ScCa2TaO6 in Fm-3m by HSE06 → calculated smallest direct gap 4.761 eV
Ag2BaGeSSe3 in Cm, -2.25% uniaxial strain parallel to [100] by PBEsol (remark: doubtful: the gap is so narrow that the bands may be crossed or inverted) → calculated smallest direct gap 0.890 eV